DFT results

Indium at the hafnium position complexed with a hydrogen interstitial in monoclinic HfO2 (space group P21/c, no. 14) (charge -1, spin 1/2, about C1 symmetry, nucleus: Hf with 7 O at 2.05 to 2.23 Å, 3.35 Å from the atom with the most spin) was studied in HSE06 (remark: hardly checked against measurements for such a metal; this charge is never the stable one; the orbital term is left out, and may be large; the isotropic part lacks core polarization), where its isotropic hyperfine coupling constant of ¹⁷⁷Hf equals 18.0 MHz and its ¹⁷⁷Hf anisotropic hyperfine parameter b (A∥ = a + 2b) equals -0.89 MHz.